| Compound | Space group | System | Method | Remark | Result |
|---|---|---|---|---|---|
| Si(100)-(2×1), with one H on each dimer atom | - | reaction Si-H* + HfBr4 → Si-HfBr3* + HBr (ligand exchange on a hydrogen-ended surface), 1.18 nm² cell | r2SCAN+rVV10 | not checked against measurements | adsorption energy before reaction, E(adsorbed) − E(separated) -0.46 eV; ΔE$_{rxn}$ from the separated reactants to the separated products 1.41 eV; energy change from separated reactants to products still adsorbed on the surface 1.02 eV; ΔE$_{des}$ of the gaseous product 0.39 eV |
| InGaZnO4 | P2/m | Ir on Ga's site, Ga and Zn ordered in rows, charge +1, spin 1/2, about Cs symmetry, nucleus: O with 1 Ir at 2.01 Å and 3 In at 2.21 to 2.29 Å, 2.01 Å from the atom with the most spin | r2SCAN on HSE06 geometries | in a test radical the isotropic part was over 25% off the all-electron value | ¹⁷O isotropic hyperfine coupling constant -2.65 MHz; ¹⁷O anisotropic HFCC A$_{aniso}$ (A∥ = A$_{iso}$ + 2A_aniso) -1.33 MHz |
| pristine Cu(111) | - | Al atom (in C4H13AlN; bonded to 2 H and N, and to 3 Cu of the surface) of reacted AlH3(NEtMe2) (split into C4H13AlN (on Cu) and H (on Cu)), surface coverage 1.14 nm⁻² | PBEsol ΔSCF on r2SCAN+rVV10 geometries | not checked against measurements; other products may be lower | core-level Al 2p3/2 binding-energy shift (relative to Al bonded to 3 H and N in gaseous AlH3(NEtMe2), after adding the adsorbate-free surface's work function) -0.47 eV |
| reaction Rh(acac)(CO)2(g) → Rh(s) + CH2CO(g) + C2H2(g) + 3 CO(g) + 3/2 H2(g) | - | acac: acetylacetonate | RPBE//rev-vdW-DF2 | this method missed its lab check, putting depositions too far uphill | ΔE$_{rxn}$ (electronic) 6.24 eV; ΔG$_{rxn}$ (200 °C, each gas at 1 bar) 1.69 eV; ΔG$_{rxn}$ (300 °C, each gas at 1 bar) 0.88 eV; ΔG$_{rxn}$ (400 °C, each gas at 1 bar) 0.07 eV |
| gaseous TaCl5(AsH3) | - | name: (arsine)pentachlorotantalum | ωB97M-V without VV10//ωB97X-D3(BJ) | - | magnitude of the dipole moment 3.54 D |
| wurtzite AlN with Ca on 16.7% of the cation sites and Si on 16.7% of the cation sites | - | (0001) film at -3% biaxial strain, one quasi-random Al32Ca8Si8N48 cell | DFT (LDA) | the same calculation in r2SCAN+rVV10 missed its lab check | ε$_{∞}$ perpendicular to c 4.79; extraordinary component of the high-frequency dielectric tensor, E ∥ c 5.01 |
| amorphous SiO$_{2}$ surface bearing 4.1 OH groups per nm² | - | reaction O-H* + MoOF4 → O-MoOF3* + HF at a full inhibitor layer of bis(dimethylamino)dimethylsilane (bound by SiMe2(NMe2)2 + H* → SiC4H12N* + C2H7N; 2.1 per nm²), surface cell area 1.45 nm², p = 10 Pa | transition-state theory on optB88-vdW//r2SCAN+rVV10 | not checked against measurements; one patch of a glass that a learned potential made; the slab has a lower form; with estimated vibrations | Arrhenius activation energy of the surface reaction starting from the adsorbed state at 400 °C 1.23 eV; lg(k/s⁻¹) for the reaction starting from the adsorbed state, 400 °C 4.1; log10 of the rate constant of the reverse reaction in s⁻¹ at 400 °C 11.3; log10 of the reaction probability at 400 °C -6.2 |
| baddeleyite (zirconium(IV) oxide) | - | F$_\text{i}$–H$_\text{i}$ center, charge +1, spin 1/2, about C1 symmetry, nucleus: Zr with 7 O at 2.06 to 2.33 Å and 1 F at 2.25 Å, 2.23 Å from the atom with the most spin | hybrid DFT (HSE06) | the isotropic part lacks core polarization | ⁹¹Zr anisotropic hyperfine coupling constant b (A∥ = a + 2b) -1.33 MHz |
| beta-trisilicon tetranitride | - | point defect V$_\text{N}$, at the N site with 3 Si neighbors (average distance 1.73 Å), spin moment 0 μB in the +3 charge state and 1 μB in the +2 charge state | HISS + one-dimensional multiphonon theory with HSE06 coupling | one charge is never the lowest (negative U); the repulsion is overstated; such values missed their lab check badly, and real capture can be far faster | direct multiphonon-emission cross section for valence-band hole capture at 300 K, q = +2 1.8e-24 cm² |
| reaction Ru(tmm)(CO)3* → Ru(CH2C(CH)CH2)(CO)3* + H* on Ru(10-15) | - | tmm: trimethylenemethane | RPBE//rev-vdW-DF2 | it probably has a faster way to split | activation energy from the adsorbed reactant 0.84 eV; E$_{TS}$ relative to the gas-phase reactant -1.39 eV |
| HfO$_{2}$ with an amorphous structure | - | one H2 molecule | rev-vdW-DF2 on r2SCAN+rVV10 geometries | not checked against measurements; a learned potential made the glass; for the intact gas, which may also react with the glass; in some cells the gas reacts beyond the saddle, or a lower path may be missing | median permeation barrier over 5 cells (highest point on the lowest-barrier path through the glass, relative to the free gas) 2.01 eV; median diffusion barrier over 5 cells (highest point on the lowest-barrier path through the glass, relative to the lowest-energy site) 1.78 eV |
| HF$_{2}$⁻-mediated Si–N bond breaking in the Si(NH$_{2}$)$_{2}$F-NHSiH$_{3}$ cluster model of silicon nitride in water | - | no further explicit waters, etchant at 1 mol/L, associative path | DLPNO-CCSD(T)/CBS//B3LYP-D4 plus ωB97M-V/SMD solvation | this method missed its lab check; probably overstates the barrier, as another protonated group would leave first; with so few waters the separated reactants lie too high, so the etchant seems too reactive; ωB97M-V's Si-N barriers are far below those from measured etch rates | effective activation Gibbs energy at 25 °C (maximum rise above the lowest preceding minimum, reactants and off-path minima included) 47.1 kJ/mol; per-bond log10 TST rate (rate in s⁻¹) for 1 M etchant at T = 25 °C 4.5 |
| aniline adsorbed on Ge(100)-(2×1), with one Cl on each dimer atom | - | molecular adsorption, coverage 0.78 nm⁻² | rev-vdW-DF2//r2SCAN+rVV10 | not checked against measurements | adsorption energy, defined as E(adsorbate/surface) − E(surface) − E(free adsorbate) -0.41 eV |
| charge-compensated Al/Sc co-doped polar orthorhombic ZrO$_{2}$ (Pca2_1) with Al on 3.12% and Sc on 3.12% of cation sites and vacancies on 1.56% of O sites | - | zero pressure, one Zr$_{30}$AlScO$_{63}$ SQS | r2SCAN+rVV10 | - | effective coordination number around O 3.3; mean bond length at O sites 2.130 angstrom |
| MoSi2 | I4/mmm | Au on Si's site, rich limits set by the pure elements or spontaneous vacancies, ignoring other compounds | optB86b-vdW on r2SCAN geometries | not checked against measurements; may not be converged with the cell's size | solution energy of Au under Mo-rich conditions, relative to bulk Au 1.86 eV; solution energy of Au under Si-rich conditions, relative to bulk Au 2.55 eV |
| beta-gallium sesquioxide | - | Al$_\text{Ga}$–O$_\text{i}$ center, net charge -2, at the Ga lattice position having 6 O atoms 1.94 to 2.08 Å away | DFT (r2SCAN) | - | net atomic charge from Bader analysis for one Ga atom 2.9 Å from the center of the defect 1.93 e; net atomic charge from Bader analysis for one O atom 3.0 Å from the center of the defect -1.39 e; net atomic charge from Bader analysis for one O atom 3.1 Å from the center of the defect -1.38 e; net atomic charge from Bader analysis for one O atom 3.2 Å from the center of the defect -1.31 e; net atomic charge from Bader analysis for one O atom 3.4 Å from the center of the defect -1.30 e; net atomic charge from Bader analysis for one Ga atom 3.6 Å from the center of the defect 1.94 e |
| aluminium nitride (AlN) | P6$_{3}$mc | wurtzite-type, under isotropic tension | RPBE | - | stress under hydrostatic tension at 12% mean linear strain 31.6 GPa; stress under hydrostatic tension at 13% mean linear strain 32.0 GPa |
| AlH2Cp adsorbed on Al/Ni-terminated NiAl(110) | - | - | RPBE//rev-vdW-DF2 | the same calculation in rev-vdW-DF2 missed its lab check on binding energies; some starts fell apart, so it may be short-lived | harmonic free energy of adsorption at 10 Pa and 200 °C -0.02 eV; harmonic free energy of adsorption at 10 Pa and 300 °C 0.24 eV; harmonic free energy of adsorption at 10 Pa and 400 °C 0.49 eV |
| N(CH$_{3}$)$_{4}$⁺-assisted Si–Ge cleavage by aqueous OH⁻ in the Si(GeH$_{3}$)(OH)$_{2}$-GeH$_{3}$ model of SiGe | - | 3 additional explicit water molecules, 1 M preassociated etchant, associative pathway | ωB97M-V/SMD//B3LYP-D4 | this method missed its lab check | ΔG$_{PC}$ relative to isolated reactants (T = 25 °C) -118.3 kJ/mol |
| R-stacked bilayer WS$_{2}$ halfway between the AbA BcB and AbA CaC stackings | - | 1 GPa pressure applied perpendicular to the layers, first letter is the lowest site, anion sites in capitals | rev-vdW-DF2 | not checked against measurements; sensitive to the choice of valence shells | enthalpy relative to AbA BcB stacking 21.31 meV per unit cell; interlayer distance between facing atomic planes 3.048 angstrom |
| aqueous cleavage of the Si-N bond of Si(OSi(OH)3)(OH)2-NHSiH3 (a cluster model of nitride with silica on it) by H3PO4 | - | plus 3 explicit H2O, etchant conc. 1 M, proceeding associatively | B3LYP-D4/C-PCM | this method missed its lab check; ωB97M-V's Si-N barriers are far below those from measured etch rates | ΔG(lower → upper point) at T = 25 °C using the barrier-determining pair from ωB97M-V 16.0 kJ/mol |
| organosilicate glass (SiCOH) in porous form (methyl:Si = 2:3, cell formula Si$_{27}$C$_{18}$O$_{45}$H$_{54}$) | - | reaction Si-O + H2 → Si-H + H-O of one molecule with one Si-O bond, single typical site: bond length 1.61 Å, Si under attack with 4 O neighbors, departing O with 2 Si neighbors and a bond angle of 143° | transition-state theory on r2SCAN+rVV10 | not checked against measurements; the glass is a bond-switching model; no tunnelling or back reaction | decadic logarithm of the kinetic prefactor in s⁻¹ with the zero-point vibrational term at 900 °C 8.4 |
| orthorhombic Hf$_{0.5}$Zr$_{0.5}$O$_{2}$ capacitor with W(001) electrodes and 6.0 excess oxygen atoms per nm² | - | Hf atom (bonded to 6 O at 1.95 to 2.74 Å and 1 F at 2.23 Å; bonded to the added F; 3.2 Å into the orthorhombic Hf0.5Zr0.5O2 from the electrode's outer plane that the polarization points away from) at F on O's site (1.9 Å into the orthorhombic Hf0.5Zr0.5O2 from the electrode's outer plane that the polarization points away from) in a stack | DFT (r2SCAN) | one small model of the interface; the stack has a lower, rebuilt form | Bader charge on Hf in the ground state 2.71 e; electron gain Δn at the core-hole site (bands within ~1 eV of E$_{F}$) 0.29 |
| free-standing fluorite (Fm-3m) CeO$_{2}$(110) slab with 12 cation layers | - | no adsorbates | r2SCAN+rVV10 | this method missed its lab check | interlayer relaxation between cation layers 1 and 2 relative to the bulk (numbered from the surface, averaged over both faces) -13.4 %; interlayer relaxation between cation layers 2 and 3 relative to the bulk (numbered from the surface, averaged over both faces) 6.7 %; interlayer relaxation between cation layers 3 and 4 relative to the bulk (numbered from the surface, averaged over both faces) -2.8 %; interlayer relaxation between cation layers 4 and 5 relative to the bulk (numbered from the surface, averaged over both faces) 1.2 %; interlayer relaxation between cation layers 5 and 6 relative to the bulk (numbered from the surface, averaged over both faces) -0.7 %; interlayer relaxation between cation layers 6 and 7 relative to the bulk (numbered from the surface, averaged over both faces) 0.4 % |